First-principles data

Within PBEsol, BaPbNb2O6 in Fm-3m (at 7.5 GPa) (remark: without LO-TO splitting) is found to have a highest phonon wavenumber at q = 0 (without LO–TO splitting) of 775 cm⁻¹.